First-principles data

PBEsol gives K2NaInI4 in P2/m (-0.75% uniaxial strain along [010]) an atomic volume of 39.8 Å^3/atom.

HSE06 gives tetragonal YbLu₃Co₈ in P4̄m2 a DOS near E_F (about ±0.4 eV) of 0.382 states/eV per atom, a DOS spin polarization near E_F of -11.56 % and a maximum site-projected spin moment of 1.832 μB.

MS0 predicts that trigonal Mg₂Hg₃Zn₃S₈ in P3m1 has a computed bandgap of 0.77 eV.

mBEEF predicts that orthorhombic Sn₂GeSiO₈ in Imm2 has an effective mass of electrons of 0.26 m₀.

B3PW91 predicts that Ta2O5 in Cmmm (at 4.5 GPa) has a computed bandgap of 3.91 eV. When Ta2O5 (phase not stated) at ambient pressure is measured, the band gap is 3.9 eV.

EAM (force field) predicts that orthorhombic Ti₂PtPd in Cmmm has a Hill-averaged shear modulus G_H of 32.49 GPa, an E_Hill of 90.78 GPa, a Poisson's ratio (Voigt–Reuss–Hill average) of 0.397, a polycrystalline longitudinal sound velocity of 4.338 km s⁻¹, an aggregate shear-wave velocity V_S of 1.793 km s⁻¹ and a Debye temperature Θ_D from the average sound velocity of 238.2 K.

PBEsol+U predicts that tetragonal PrNiSi in P4/nmm has a net spin moment of 0.77 Bohr magnetons per atom.

HSEsol+SOC gives tetragonal IrSn₂ in I4/mcm (on the lattice of CoSn2) a DOS near E_F (about ±0.2 eV) of 0.203 states/eV per atom.

PBEsol gives trigonal SrAgZn₂Si₂ in P3̄m1 a D_calc of 5.650 g/cm³, an average distance from each atom to its closest neighbor of 2.626 Å, a unit-cell parameter a of 4.220 Å, a unit-cell edge length c of 7.287 Å and a mean Ag-site bond distance (CN = 12) of 2.853 Å.

HSE06 gives trigonal Cd₅SnS₅Te in P3m1 a C44 of 1.55 GPa, a Poisson's ratio (Voigt–Reuss–Hill average) of 0.439, a polycrystalline longitudinal sound velocity of 3.665 km s⁻¹, an aggregate shear-wave velocity V_S of 1.210 km s⁻¹ and a Debye temperature Θ_D from the average sound velocity of 145.2 K.

r2SCAN predicts that monoclinic K₂BaSrI₆ in C2/m has a m_h* (harmonic average over directions) of 1.259 m₀, a highest zone-center phonon frequency of the computed cell of 130.8 1/cm and an excess enthalpy over a mechanical mixture of Cmcm KSrI₃ and Cmcm KBaI₃ of 0.381 meV atom⁻¹.

SevenNet-0 (machine-learned potential) predicts that tetragonal Bi₂Se₂Te in I4/mmm (remark: doubtful: it relaxed to a cell whose proportions differ from the given one's by over 8%) has a lowest q = 0 optical phonon frequency ν_opt (minus sign if imaginary) of -50.00 1/cm.